Computed values

Crystal & System & Theory & Remark & Result \\
\hline
B$_2$H$_6$/α-cristobalite SiO$_2$(101), single-silanol density 4.9 nm⁻² & coverage 0.61 × 10¹⁴ cm⁻², molecular state & r2SCAN+rVV10 & - & d$_{min}$(H_ads···H_surf), nonbonded 2.12 Å; largest change in B–H bond distance upon adsorption 0.012 Å \\
C2H6 adsorbed on Si0.5Ge0.5(100)-(2×1), with one H on each dimer atom & coverage 0.82 per nm², intact & r2SCAN+rVV10 & one random arrangement of the alloy & d$_{min}$(H_ads···H_surf), nonbonded 2.43 Å; largest change in C–H bond distance upon adsorption 0.002 Å; largest C-C bond length change upon adsorption -0.001 Å \\
H2Se adsorbed on Si(111), with one H on each top Si atom & coverage 0.87 per nm², intact & r2SCAN+rVV10 & - & d$_{min}$(H_ads···H_surf), nonbonded 2.41 Å; largest change in Se–H bond distance upon adsorption 0.002 Å \\
SiH2(NEt2)2 adsorbed on 4H-SiC(0001), with one OH on each top Si atom & coverage 0.56 × 10¹⁴ cm⁻², molecular state & r2SCAN+rVV10 & an idealized termination & d$_{min}$(H_ads···H_surf), nonbonded 2.08 Å \\
Ta(NtBu)(NEt2)3 adsorbed on TiN(111), with a full layer of NH in the places of the next N & coverage 0.68 × 10¹⁴ cm⁻², molecular state & r2SCAN+rVV10 & an idealized termination & d$_{min}$(H_ads···H_surf), nonbonded 1.99 Å; largest change in Ta–N bond distance upon adsorption 0.013 Å \\
SiMe2(NMe2)2 adsorbed on diamond(100)-(2×1), with one H on each dimer atom & coverage 0.99 × 10¹⁴ cm⁻², molecular state & r2SCAN+rVV10 & - & d$_{min}$(H_ads···H_surf), nonbonded 2.23 Å; largest change in Si–N bond distance upon adsorption 0.021 Å \\